With HSE, we obtain for GaB2NSb2 [P3m1] a density of states within about 0.2 eV of the Fermi level of 0.059 states/eV per atom, a shear modulus (Hill average) of 78.94 GPa, a Young's modulus (Hill average) of 191.4 GPa, an elastic constant C11 of 227.7 GPa, an elastic constant C12 of 58.28 GPa and an elastic constant C13 of 38.89 GPa.